Simulation summary

Calculations on cyclo[CCH2CHCHCHCHCH2CH] adsorbed on Al/Cu-terminated θ-CuAl2(101) with rev-vdW-DF2 (remark: the surface itself rearranges) yield a shortest bond from adsorbate C to surface Al of 2.04 Å, a shortest bond from adsorbate C to surface Cu of 2.11 Å and a longest C-C bond length within the adsorbate of 1.54 Å.